Simulation summary

BH₂OC(CH₃)(CHC(CH₃)(O))* → BH₂* + acac* on Rh(100), acac: acetylacetonate | rev-vdW-DF2 (remark: further bonds break past the saddle) | B-O distance in the transition state (breaking bond) 1.98 Å | magnitude of the transition state's imaginary frequency (rigid slab) 345 cm-1 | net Bader charge on the adsorbate in the transition state -0.56 e | zero-point correction to the forward barrier -0.05 eV